compound  system  theory  remark  result
W (110), bare  reaction Hf(OtBu)4 → Hf(OtBu)3* + OtBu* (Hf(OtBu)4 = tetrakis(tert-butoxo)hafnium) at a full inhibitor layer of pyridine (bound by pyridine → C5H4N* + ½ H2; 4.7 per nm²), less one molecule per cell,, 1.48 nm² supercell, gas pressure 10 Pa  transition-state theory on rev-vdW-DF2//r²SCAN+rVV10  not checked against measurements; from a constrained structure, not a true saddle; the final products' energy is unknown; the inhibitors move aside, over an unknown barrier; with estimated vibrations  log10(r_net / s⁻¹) per site at 150 °C, competing reactions neglected -37.3; log10(r_net / s⁻¹) per site at 250 °C, competing reactions neglected -31.6; log10(r_net / s⁻¹) per site at 350 °C, competing reactions neglected -27.6
amorphous Ta2O5 with 4.7 OH per nm²  reaction [C6H5N]H* + MoO2Cl2 → [C6H5N]MoOCl2(OH)* at a full inhibitor layer of aniline (bound by aniline + OH* → C6H6N* + H2O; 3.9 per nm²), 1.27 nm² cell, gas at 10 Pa  transition-state theory on rev-vdW-DF2//r²SCAN+rVV10  not checked against measurements; one patch of a glass that a learned potential made; the product can fall back, so it assumes a further step that takes 1 s; the slab has a lower form; with estimated vibrations  log10(r_net / s⁻¹) per site at 250 °C, competing reactions neglected -20.0; log10(r_net / s⁻¹) per site at 400 °C, competing reactions neglected -18.8; log10(r_net / s⁻¹) per site at 550 °C, competing reactions neglected -18.1
amorphous InGaZnO4 with 6.9 OH per nm²  reaction [C4H9S]* + HfCl4 → Cl* + [C4H9S]HfCl3 at a full inhibitor layer of butanethiol (bound by BuSH + OH* → C4H9S* + H2O; 5.2 per nm²), 1.16 nm² cell, gas at 10 Pa  transition-state theory on HSE06-D3(BJ)//r²SCAN+rVV10  not checked against measurements; from a constrained structure, not a true saddle; in the adsorbed product the ligand only bridges to the surface; one patch of a glass that a learned potential made; the separated products may be too high; the slab has a lower form; with estimated vibrations  log10(r_net / s⁻¹) per site at 150 °C, competing reactions neglected 1.1; log10(r_net / s⁻¹) per site at 250 °C, competing reactions neglected 0.5; log10(r_net / s⁻¹) per site at 350 °C, competing reactions neglected 0.1
amorphous Al2O3 with 7.2 OH per nm²  reaction WF6 → WF5* + F* at a full inhibitor layer of acetic acid (bound by AcOH + OH* → C2H3O2* + H2O; 5.4 per nm²), less one molecule per cell,, 1.11 nm² cell, gas at 10 Pa  transition-state theory on ωB97M-V//r²SCAN+rVV10  not checked against measurements; a higher saddle may lie on the way; a product has no bond to the surface, and might desorb; a surface atom is drawn up, over an unknown barrier; from a constrained structure, not a true saddle; one patch of a glass that a learned potential made; the reference layer relaxed to a lower form; the slab has a lower form; the top may be a constrained point on the way into the layer; with estimated vibrations  log10(r_net / s⁻¹) per site at 250 °C, competing reactions neglected -21.3; log10(r_net / s⁻¹) per site at 400 °C, competing reactions neglected -16.7; log10(r_net / s⁻¹) per site at 550 °C, competing reactions neglected -13.8
clean C54-TiSi2(001)  reaction MoO2Cl2 → MoOCl2* + O* at a full inhibitor layer of ethanol (bound by EtOH → C2H5O* + H*; 5.1 per nm²), 1.57 nm² supercell, gas pressure 10 Pa  transition-state theory on optB88-vdW//r²SCAN+rVV10  not checked against measurements; from a constrained structure, not a true saddle; the inhibitors move aside, over an unknown barrier; the product can fall back, so it assumes a further step that takes 1 s; the slab has a lower form; the top may be a constrained point on the way into the layer; with estimated vibrations  log10(r_net / s⁻¹) per site at 250 °C, competing reactions neglected 0.4; log10(r_net / s⁻¹) per site at 400 °C, competing reactions neglected -2.5; log10(r_net / s⁻¹) per site at 550 °C, competing reactions neglected -4.5
Ru (0001), bare  reaction HfCp(NMe2)3 → C11H22HfN3* + H* (by C-H scission; HfCp(NMe2)3 = (cyclopentadienyl)tris(dimethylamido)hafnium) at a full inhibitor layer of ethanol (bound by EtOH → C2H5O* + ½ H2; 5.7 per nm²), less one molecule per cell,, 1.57 nm² supercell, gas pressure 10 Pa  transition-state theory on optB88-vdW//r²SCAN+rVV10  not checked against measurements; an unconfirmed saddle; assumes that the H is carried off; the inhibitors move aside, over an unknown barrier; with estimated vibrations  log10(r_net / s⁻¹) per site at 150 °C, competing reactions neglected -9.2; log10(r_net / s⁻¹) per site at 250 °C, competing reactions neglected -8.8; log10(r_net / s⁻¹) per site at 350 °C, competing reactions neglected -8.5
a-SiO2 with a surface OH coverage of 4.1 per nm²  reaction PH2(tBu) → C4H10P* + H* (by P-H scission, with the H going to the surface's O, opening one of the surface's Si-O bonds; PH2(tBu) = (tert-butyl)phosphine), 1.45 nm² supercell, gas pressure 10 Pa  transition-state theory on r²SCAN+rVV10  this method missed its lab check on sticking probabilities; a lower path may exist; one patch of a glass that a learned potential made; the product can fall back, so it assumes a further step that takes 1 s; the slab has a lower form; with estimated vibrations  log10(r_net / s⁻¹) per site at 150 °C, competing reactions neglected -22.0; log10(r_net / s⁻¹) per site at 250 °C, competing reactions neglected -19.6; log10(r_net / s⁻¹) per site at 350 °C, competing reactions neglected -18.7; log10(r_net / s⁻¹) per site at 450 °C, competing reactions neglected -18.1
non-crystalline Si3N4 with 4.3 surface NH2 and 4.3 surface NH per square nanometer  reaction N-H* + HfCl4 → N-HfCl3* + HCl at a full inhibitor layer of pivalic acid (bound by tBuCOOH + NH2* → C5H9O2* + NH3; 3.4 per nm²), less one molecule per cell,, 1.16 nm² supercell, gas pressure 10 Pa  transition-state theory on optB88-vdW//r²SCAN+rVV10  not checked against measurements; from a constrained structure, not a true saddle; its edge-sharing tetrahedra may be unusually reactive; one patch of a glass that a learned potential made; the slab has a lower form; the true top may be higher; with estimated vibrations  log10(r_net / s⁻¹) per site at 150 °C, competing reactions neglected -8.9; log10(r_net / s⁻¹) per site at 250 °C, competing reactions neglected -6.4; log10(r_net / s⁻¹) per site at 350 °C, competing reactions neglected -5.7
OH-covered Cu2O(100) (5.6 bridging OH per nm²), a model for native Cu oxide  reaction [C4H9S]* + HfCl4 → Cl* + [C4H9S]HfCl3 at a full inhibitor layer of butanethiol (bound by BuSH + OH* → C4H9S* + H2O; 5.6 per nm²), less one molecule per cell,, 1.43 nm² supercell, gas pressure 10 Pa  transition-state theory on rev-vdW-DF2//r²SCAN+rVV10  not checked against measurements; from a constrained structure, not a true saddle; the true top may be higher; with estimated vibrations  log10(r_net / s⁻¹) per site at 150 °C, competing reactions neglected -23.6; log10(r_net / s⁻¹) per site at 250 °C, competing reactions neglected -19.2; log10(r_net / s⁻¹) per site at 350 °C, competing reactions neglected -16.2
clean TiN(100)  reaction [C4H9O3P]H* + MoCl5 → [C4H9O3P]MoCl4* + HCl at a full inhibitor layer of butylphosphonic acid (bound by BuPO3H2 → PC4H10O3* + ½ H2; 5.6 per nm²), less one molecule per cell,, 1.78 nm² supercell, gas pressure 10 Pa  transition-state theory on rev-vdW-DF2//r²SCAN+rVV10  not checked against measurements; an unconfirmed saddle; each molecule is taken to wait as the bound ion; other bonds change too; the adsorbed precursor is ionized, so this holds only at about one per cell; the separated products may be too high; with estimated vibrations  log10(r_net / s⁻¹) per site at 250 °C, competing reactions neglected -3.7; log10(r_net / s⁻¹) per site at 400 °C, competing reactions neglected -3.4; log10(r_net / s⁻¹) per site at 550 °C, competing reactions neglected -3.2
Si(100)-(2×1):H with one H per dimer atom  reaction Si-H* + TiI4 → Si-I* + TiHI3, 1.18 nm² supercell, gas pressure 10 Pa  transition-state theory on optB88-vdW//r²SCAN+rVV10  r2SCAN+rVV10 missed its lab check on sticking probabilities  log10(r_net / s⁻¹) per site at 150 °C, competing reactions neglected -7.3; log10(r_net / s⁻¹) per site at 250 °C, competing reactions neglected -6.2; log10(r_net / s⁻¹) per site at 350 °C, competing reactions neglected -5.4; log10(r_net / s⁻¹) per site at 450 °C, competing reactions neglected -4.8
Mo (110), bare  reaction Ru(tmm)(CO)3 → Ru(tmm)(CO)2* + CO* (Ru(tmm)(CO)3 = tricarbonyl(trimethylenemethane)ruthenium) at a full inhibitor layer of butylphosphonic acid (bound by BuPO3H2 → PC4H10O3* + ½ H2; 5.9 per nm²), less one molecule per cell,, 1.54 nm² supercell, gas pressure 10 Pa  transition-state theory on rev-vdW-DF2//r²SCAN+rVV10  not checked against measurements; a structure isn't fully relaxed; from a constrained structure, not a true saddle; the final products' energy is unknown; the inhibitors move aside, over an unknown barrier; the reference layer relaxed to a lower form; with estimated vibrations  log10(r_net / s⁻¹) per site at 150 °C, competing reactions neglected -84.3; log10(r_net / s⁻¹) per site at 250 °C, competing reactions neglected -68.7; log10(r_net / s⁻¹) per site at 350 °C, competing reactions neglected -58.1
wurtzite CoO(0001) with 5.7 bridging OH per nm² (a model of cobalt's native oxide)  reaction O-H* + hexyne → O-(hexyne·H)* (hexyne = 3-hexyne), 1.40 nm² cell, gas at 10 Pa  transition-state theory on optB88-vdW//r²SCAN+rVV10  r2SCAN+rVV10 missed its lab check on sticking probabilities; a lower path may exist; this method nearly closes the oxide's gap  log10(r_net / s⁻¹) per site at 150 °C, competing reactions neglected 1.8; log10(r_net / s⁻¹) per site at 250 °C, competing reactions neglected 1.2; log10(r_net / s⁻¹) per site at 350 °C, competing reactions neglected 0.4; log10(r_net / s⁻¹) per site at 450 °C, competing reactions neglected -1.5
bare Cu(111)  reaction SiMe3(NHSiMe3) → C6H18NSi2* + H* (by C-H scission; SiMe3(NHSiMe3) = hexamethyldisilazane), 0.88 nm² cell, gas at 10 Pa  transition-state theory on optB88-vdW//r²SCAN+rVV10  r2SCAN+rVV10 missed its lab check on sticking probabilities; assumes that the H is carried off; crowded by its periodic images  log10(r_net / s⁻¹) per site at 150 °C, competing reactions neglected -6.8; log10(r_net / s⁻¹) per site at 250 °C, competing reactions neglected -5.6; log10(r_net / s⁻¹) per site at 350 °C, competing reactions neglected -4.8; log10(r_net / s⁻¹) per site at 450 °C, competing reactions neglected -4.2
a-HfO2 with a surface OH coverage of 6.7 per nm²  reaction O-H* + RuCpEt(CO)2 → O-RuEt(CO)2* + CpH (RuCpEt(CO)2 = dicarbonyl(cyclopentadienyl)(ethyl)ruthenium), 1.19 nm² supercell, gas pressure 10 Pa  transition-state theory on rev-vdW-DF2//r²SCAN+rVV10  this method missed its lab check on sticking probabilities; a higher saddle may lie on the way; one patch of a glass that a learned potential made  log10(r_net / s⁻¹) per site at 150 °C, competing reactions neglected -7.9; log10(r_net / s⁻¹) per site at 250 °C, competing reactions neglected -6.8; log10(r_net / s⁻¹) per site at 350 °C, competing reactions neglected -6.0; log10(r_net / s⁻¹) per site at 450 °C, competing reactions neglected -5.4
NH2/NH3-terminated AlN(0001), with NH2 on 3/4 and NH3 on 1/4 of the topmost Al atoms  reaction Ru(acac)2(CO)2 → Ru(acac)2(CO)* + CO (Ru(acac)2(CO)2 = bis(acetylacetonato)dicarbonylruthenium), 1.00 nm² supercell, gas pressure 10 Pa  transition-state theory on rev-vdW-DF2//r²SCAN+rVV10  this method missed its lab check on sticking probabilities; crowded by its periodic images; the polar slab has an unscreened field; with estimated vibrations  log10(r_net / s⁻¹) per site at 150 °C, competing reactions neglected -23.3; log10(r_net / s⁻¹) per site at 250 °C, competing reactions neglected -19.7; log10(r_net / s⁻¹) per site at 350 °C, competing reactions neglected -17.2; log10(r_net / s⁻¹) per site at 450 °C, competing reactions neglected -15.3
amorphous MoO3 with 4.1 OH per nm² (a model of molybdenum's native oxide)  reaction MoO2Cl2 → MoO2Cl* + Cl*, 1.46 nm² cell, gas at 10 Pa  transition-state theory on optB88-vdW//r²SCAN+rVV10  r2SCAN+rVV10 missed its lab check on sticking probabilities; a lower path may exist; from a constrained structure, not a true saddle; one patch of a glass that a learned potential made; the product can fall back, so it assumes a further step that takes 1 s; the product isn't quite the equation's; with estimated vibrations  log10(r_net / s⁻¹) per site at 150 °C, competing reactions neglected -7.4; log10(r_net / s⁻¹) per site at 250 °C, competing reactions neglected -8.6; log10(r_net / s⁻¹) per site at 350 °C, competing reactions neglected -9.4; log10(r_net / s⁻¹) per site at 450 °C, competing reactions neglected -9.9
amorphous WO3 with an OH density of 4.1 nm⁻², as a model of native W oxide  reaction Hf(NMe2)4 → HfC8H24N4(H2)* (in which the surface's O-H bond parts, with what it took from the surface in brackets; Hf(NMe2)4 = tetrakis(dimethylamido)hafnium) at a full inhibitor layer of (dimethylamino)trimethylsilane (bound by SiMe3(NMe2) + H* → SiC3H9* + C2H7N; 2.7 per nm²), 1.46 nm² supercell, gas pressure 10 Pa  transition-state theory on rev-vdW-DF2//r²SCAN+rVV10  not checked against measurements; a higher saddle may lie on the way; from a constrained structure, not a true saddle; one patch of a glass that a learned potential made; the product can fall back, so it assumes a further step that takes 1 s; with estimated vibrations  log10(r_net / s⁻¹) per site at 150 °C, competing reactions neglected -42.4; log10(r_net / s⁻¹) per site at 250 °C, competing reactions neglected -37.9; log10(r_net / s⁻¹) per site at 350 °C, competing reactions neglected -34.8
a-TiO2 with a surface OH coverage of 4.1 per nm²  reaction O-[C5H13O2Si]* + Hf(NMe2)4 → O-Hf(NMe2)3* + [C5H13O2Si]NMe2 (Hf(NMe2)4 = tetrakis(dimethylamido)hafnium) at a full inhibitor layer of trimethoxy(propyl)silane (bound by Si(nPr)(OMe)3 + H* → SiC5H13O2* + CH4O; 2.0 per nm²), 1.46 nm² supercell, gas pressure 10 Pa  transition-state theory on HSE06-D3(BJ)//r²SCAN+rVV10  not checked against measurements; from a constrained structure, not a true saddle; one patch of a glass that a learned potential made; the separated products may be too high; with estimated vibrations  log10(r_net / s⁻¹) per site at 150 °C, competing reactions neglected -8.1; log10(r_net / s⁻¹) per site at 250 °C, competing reactions neglected -7.7; log10(r_net / s⁻¹) per site at 350 °C, competing reactions neglected -7.4
hydroxylated monoclinic ZrO2(-111) with 4.5 bridging OH nm⁻²  reaction O-H* + SiMe3(NMe2) → O-SiMe3* + HNMe2 (SiMe3(NMe2) = (dimethylamino)trimethylsilane), 1.33 nm² supercell, gas pressure 10 Pa  transition-state theory on r²SCAN+rVV10  this method missed its lab check on sticking probabilities; includes a rearrangement of the surface  log10(r_net / s⁻¹) per site at 150 °C, competing reactions neglected -0.6; log10(r_net / s⁻¹) per site at 250 °C, competing reactions neglected -1.0; log10(r_net / s⁻¹) per site at 350 °C, competing reactions neglected -1.3; log10(r_net / s⁻¹) per site at 450 °C, competing reactions neglected -1.5